Simulation summary

At the r²SCAN ΔSCF on r²SCAN+rVV10 geometries level, a surface Al atom (bonded to 6 O, and to Si of the adsorbate; 1.2 Å below the adsorbate-free surface's top heavy atom) beside reacted SiBr4 (split into Br3Si (on Al and O) and Br (on Al)) on clean α-Al2O3(0001) (adsorbed at a surface density of 0.73 × 10¹⁴ per cm²) (remark: its lab check passed, but had no case like this; its calibration, in a metal, may not carry over; other products may be lower) shows a core-level Al 2p3/2 binding energy (from the vacuum level of the adsorbate-free surface, calibrated to one measured line) of 79.18 eV.

At the PBEsol ΔSCF on r²SCAN+rVV10 geometries level, an Al atom (bonded to 3 Cl, and to Si of the surface) of intact adsorbed AlCl3 on clean Si(100)-p(2×2) with buckled dimers (adsorbed at a surface density of 0.85 × 10¹⁴ per cm²) (remark: its lab check passed, but had no case like this; its calibration, in a metal, may not carry over) shows a core-level Al 2p3/2 binding energy (from the vacuum level of the adsorbate-free surface, calibrated to one measured line) of 79.72 eV.

At the RPBE ΔSCF on r²SCAN+rVV10 geometries level, a surface Al atom (bonded to 6 Ni and 2 Al, and to Cl of the adsorbate; 0.2 Å above the adsorbate-free surface's top heavy atom; one of 4 alike) beside intact adsorbed WCl5 on NiAl(110) (clean surface) (adsorbed at a surface density of 1.08 × 10¹⁴ per cm²) (remark: its lab check passed, but had no case like this; its calibration, in a metal, may not carry over) shows a core-level Al 2p3/2 binding energy (from the Fermi level, calibrated to one measured line) of 72.64 eV.

According to PBEsol ΔSCF on r²SCAN+rVV10 geometries, a surface Al atom (bonded to 9 Al, and to N of the adsorbate; 0.3 Å above the adsorbate-free surface's top heavy atom) beside intact adsorbed aniline on pristine aluminum (111) substrate (adsorbed at a surface density of 0.91 × 10¹⁴ per cm²) (remark: its lab check passed, but had no case like this) has a core-level Al 2p3/2 binding energy (from the Fermi level, calibrated to one measured line) of 73.08 eV and a core-level Al 2p3/2 binding-energy shift (relative to the substrate's own line) of 0.43 eV.

At the PBEsol ΔSCF on r²SCAN+rVV10 geometries level, a surface Al atom (bonded to 4 N; 2.4 Å below the surface's top heavy atom; one of 6 alike) of AlN(10-10), with one F on each top Al and one H on each top N (remark: its lab check passed, but had no case like this; its calibration, in a metal, may not carry over) shows a core-level Al 2p3/2 binding energy (from the vacuum level, calibrated to one measured line) of 80.02 eV.

At the r²SCAN ΔSCF on r²SCAN+rVV10 geometries level, a surface Al atom (bonded to 6 Ru and 4 Al, and to I of the adsorbate; 0.1 Å below the adsorbate-free surface's top heavy atom; one of 2 alike) beside intact adsorbed SiI4 on RuAl(110) (clean surface) (adsorbed at a surface density of 1.00 × 10¹⁴ per cm²) (remark: its lab check passed, but had no case like this; its calibration, in a metal, may not carry over; at best metastable, as a reacted form is lower) shows a core-level Al 2p3/2 binding energy (from the Fermi level, calibrated to one measured line) of 71.93 eV.

According to RPBE ΔSCF on r²SCAN+rVV10 geometries, an Al atom (bonded to 3 C, and to 3 Mo of the surface) of intact adsorbed AlEt3 on pristine molybdenum (110) substrate (adsorbed at a surface density of 0.89 × 10¹⁴ per cm²) (remark: its lab check passed, but had no case like this; its calibration, in a metal, may not carry over; at best metastable, as a reacted form is lower) has a core-level Al 2p3/2 binding energy (from the Fermi level, calibrated to one measured line) of 72.04 eV.

At the RPBE ΔSCF on r²SCAN+rVV10 geometries level, an Al atom (in CH3Al; bonded to C, and to 3 Ru of the surface) of reacted AlMe2Cl (split into CH3Al (on Ru), CH3 (on Ru) and Cl (on Ru)) on pristine ruthenium (0001) substrate (adsorbed at a surface density of 0.99 × 10¹⁴ per cm²) (remark: its lab check passed, but had no case like this; its calibration, in a metal, may not carry over; other products may be lower) shows a core-level Al 2p3/2 binding energy (from the Fermi level, calibrated to one measured line) of 72.24 eV.